We ran r2SCAN meta-GGA on a Ga atom (neighbours O at 1.81, 1.84 and 1.92 Å; H at 1.63 Å; nearest metal Zn at 2.95 Å; 1.63 Å from the defect) at an O vacancy holding one H (charge +1; as H on metal; the missing O was bonded to 2 Ga and 1 Zn; nearest metals Zn at 2.0 Å, Ga at 2.5 Å, Ga at 3.3 Å, In at 3.6 Å and In at 3.7 Å) in InGaZnO4 in a low-density amorphous state at 4.75 g/cm³ (remark: not checked against measurements; a learned potential made the glass; includes a lasting rearrangement of the glass; without the cell's charged background, about 0.2 eV higher per unit of positive charge; with the core hole its sign may differ) and found that its initial-state Ga 1s core-level shift (CLS) from the mean Ga binding energy in the defect-free film is 0.68 eV and its initial-state Ga 1s core-level shift (CLS) from the same atom's binding energy in the pristine structure is 0.42 eV.